Computed values

With a collision-limit estimate on r²SCAN-D4//PBE0-D3(BJ), we obtain for the gas-phase reaction TiCl3(hfac) → TiCl3 + hfac (hfac: hexafluoroacetylacetonato) (remark: not checked against measurements) a log10 of an upper bound on the high-pressure rate constant in s⁻¹ (200 °C) of -21.9, a log10 of an upper bound on the high-pressure rate constant in s⁻¹ (300 °C) of -14.4 and a log10 of an upper bound on the high-pressure rate constant in s⁻¹ (400 °C) of -9.2. With a collision-limit estimate on PBE0-D3(BJ), we obtain for the gas-phase reaction TaCl3(NH2)2 → TaCl2(NH2)2 + Cl (remark: not checked against measurements) a log10 of an upper bound on the high-pressure rate constant in s⁻¹ (200 °C) of -25.4, a log10 of an upper bound on the high-pressure rate constant in s⁻¹ (300 °C) of -17.9 and a log10 of an upper bound on the high-pressure rate constant in s⁻¹ (400 °C) of -12.7. With a collision-limit estimate on PBE0-D3(BJ), we obtain for the gas-phase reaction Ge(NMe2)3(OiPr) → Ge(NMe2)3 + OiPr (remark: not checked against measurements) a log10 of an upper bound on the high-pressure rate constant in s⁻¹ (200 °C) of -19.5, a log10 of an upper bound on the high-pressure rate constant in s⁻¹ (300 °C) of -12.5 and a log10 of an upper bound on the high-pressure rate constant in s⁻¹ (400 °C) of -7.7. Calculations on the gas-phase reaction Hf(OMe)4(OH2) → Hf(OMe)4 + H2O with a collision-limit estimate on ωB97M(2)//PBE0-D3(BJ) (remark: not checked against measurements) yield a log10 of an upper bound on the high-pressure rate constant in s⁻¹ (200 °C) of 11.9 and a log10 of an upper bound on the high-pressure rate constant in s⁻¹ (300 °C) of 12.7. Calculations on the gas-phase reaction In(NEtMe) → In + NEtMe with a collision-limit estimate on r²SCAN-D4//PBE0-D3(BJ) (remark: not checked against measurements; spin-orbit coupling is treated only roughly) yield a log10 of an upper bound on the high-pressure rate constant in s⁻¹ (200 °C) of -8.7, a log10 of an upper bound on the high-pressure rate constant in s⁻¹ (300 °C) of -4.4 and a log10 of an upper bound on the high-pressure rate constant in s⁻¹ (400 °C) of -1.3. Calculations on the gas-phase reaction [Ta(OEt)5]2 → 2 Ta(OEt)5 with a collision-limit estimate on ωB97M-V//PBE0-D3(BJ) (remark: not checked against measurements) yield a log10 of an upper bound on the high-pressure rate constant in s⁻¹ (200 °C) of 2.7, a log10 of an upper bound on the high-pressure rate constant in s⁻¹ (300 °C) of 5.9 and a log10 of an upper bound on the high-pressure rate constant in s⁻¹ (400 °C) of 8.2. With a collision-limit estimate on ωB97M(2)//PBE0-D3(BJ), we obtain for the gas-phase reaction SiF(OMe)3 → SiF(OMe)2 + OMe (remark: not checked against measurements) a log10 of an upper bound on the high-pressure rate constant in s⁻¹ (200 °C) of -37.6, a log10 of an upper bound on the high-pressure rate constant in s⁻¹ (300 °C) of -27.5 and a log10 of an upper bound on the high-pressure rate constant in s⁻¹ (400 °C) of -20.5. With a collision-limit estimate on PBE0-D3(BJ), we obtain for the gas-phase reaction SiCl2(NH3) → SiCl2 + NH3 (remark: not checked against measurements) a log10 of an upper bound on the high-pressure rate constant in s⁻¹ (200 °C) of 6.8, a log10 of an upper bound on the high-pressure rate constant in s⁻¹ (300 °C) of 8.6 and a log10 of an upper bound on the high-pressure rate constant in s⁻¹ (400 °C) of 9.8. With a collision-limit estimate on ωB97M-V//PBE0-D3(BJ), we obtain for the gas-phase reaction SF3 → SF2 + F (remark: not checked against measurements) a log10 of an upper bound on the high-pressure rate constant in s⁻¹ (200 °C) of -10.2, a log10 of an upper bound on the high-pressure rate constant in s⁻¹ (300 °C) of -5.6 and a log10 of an upper bound on the high-pressure rate constant in s⁻¹ (400 °C) of -2.4. Calculations on the gas-phase reaction Co(dmae)3 → Co(dmae)2 + dmae (dmae: 2-dimethylaminoethoxo) with a collision-limit estimate on r²SCAN-D4//PBE0-D3(BJ) (remark: not checked against measurements; a ground state's spin is unsure) yield a log10 of an upper bound on the high-pressure rate constant in s⁻¹ (200 °C) of 3.3, a log10 of an upper bound on the high-pressure rate constant in s⁻¹ (300 °C) of 6.3 and a log10 of an upper bound on the high-pressure rate constant in s⁻¹ (400 °C) of 8.4. Calculations on the gas-phase reaction Si(NMe2)(OMe)3 → Si(OMe)3 + NMe2 with a collision-limit estimate on ωB97M-V//PBE0-D3(BJ) (remark: not checked against measurements) yield a log10 of an upper bound on the high-pressure rate constant in s⁻¹ (200 °C) of -28.1, a log10 of an upper bound on the high-pressure rate constant in s⁻¹ (300 °C) of -19.8 and a log10 of an upper bound on the high-pressure rate constant in s⁻¹ (400 °C) of -13.9. With a collision-limit estimate on PBE0-D3(BJ), we obtain for the gas-phase reaction GeH2Br2 → GeH2Br + Br (remark: not checked against measurements) a log10 of an upper bound on the high-pressure rate constant in s⁻¹ (200 °C) of -19.5, a log10 of an upper bound on the high-pressure rate constant in s⁻¹ (300 °C) of -13.2 and a log10 of an upper bound on the high-pressure rate constant in s⁻¹ (400 °C) of -8.7.